At the Boltzmann equation in the hybrid HSE06 level, Mg3Hg2Se5 (space group Imm2) (temperature: 300) shows a κ$_{ph}$ anisotropy ratio (max/min, 300 K, HSE06-BTE) of 1.90, a mode-averaged relative phonon linewidth ⟨Γ/ω⟩ (HSE06 + BTE, 300 K) of 2.80 % and an off-diagonal share of the lattice thermal conductivity at 300 K in an HSE06 BTE calculation of 7.00 %.